{"formula": "Fe2Co3", "sg": "I4/mmm", "case": "point defect Co_{Fe}⁰, supercell of 25 atoms", "xc": "r2SCAN", "electronic DOS in a window of about ±0.4 eV centered on the Fermi energy [states/eV per atom]": 0.542, "spin polarisation in the vicinity of the Fermi level [%]": -51.07, "total spin magnetic moment of the cell [Bohr magnetons]": 54.78, "largest local magnetic moment (spin contribution) [Bohr magnetons]": 2.916}
{"formula": "ordered Ba0.5Ca0.5", "sg": "R-3m", "case": "point defect Y_{Ca}, 1 of 16 replaced", "xc": "LDA", "remark": "doubtful: it includes the strain energy of another functional's geometry", "ΔE_sub [eV]": 0.7}
{"formula": "MgZn2O3", "sg": "C2221", "case": "(110) facet, slab thickness = 12.9 Å", "xc": "PBEsol+D3(BJ)", "EA [eV]": 4.8}
{"formula": "TiNiSi", "sg": "P-62m", "case": "point defect V_{Ni}⁰, supercell size: 27 atoms, reference: pure elements", "xc": "r2SCAN", "defect formation enthalpy ΔHf [eV]": 2.6}
{"formula": "Ti2VSi2", "sg": "P4/mbm", "xc": "MS-B86bl", "electronic DOS in a window of about ±0.4 eV centered on the Fermi energy [states/eV per atom]": 0.591}
{"formula": "MgSc6Cu5", "sg": "Cmmm", "case": "point defect V_{Sc}⁰ (next to 6 Cu, 2 Mg and 6 Sc), supercell size: 36 atoms, reference: pure elements", "xc": "r2SCAN", "defect formation enthalpy ΔHf [eV]": 0.7}
{"formula": "ordered InSe0.5S0.5", "sg": "Pmn21", "xc": "MACE-MPA-0+D3(BJ) (machine-learned potential)", "bulk modulus B0 [GPa]": 29}
{"formula": "V2MoFe", "sg": "Fm-3m", "case": "Ru substituting for Fe, 1 in 8", "xc": "vdW-DF2", "remark": "doubtful: it includes the strain energy of another functional's geometry", "ΔE_sub [eV]": -0.4}